DFT results

| Crystal | Symmetry | Method | Remark | Maximum zone-center phonon frequency (no LO-TO splitting) [cm-1] |
|---|---|---|---|---|
| Ca4 Co3 Ni1 | Pmm2 | PET-OMat-S (machine-learned potential) | without LO-TO splitting | 337 |
| As3 Be4 Cs1 | P4/mmm | PBEsol | without LO-TO splitting | 548 |
| Ba2 Br1 K1 O6 | Fm-3m | PBEsol | without LO-TO splitting | 682 |
| Ir1 Ti3 | P4/mmm | HSE06 | without LO-TO splitting | 295 |
| O12 Sc6 Ta1 | R-3 | SevenNet-l3i5 (machine-learned potential) | without LO-TO splitting | 739 |
| Bi4 Hf5 | I4/m | PBEsol | without LO-TO splitting | 151 |
| BaCuTe2 | P4/nmm | PBEsol | without LO-TO splitting | 197 |
| Al2 Ga3 P2 Sb3 | I-4m2 | MACE-MPA-0 (machine-learned potential) | without LO-TO splitting | 373 |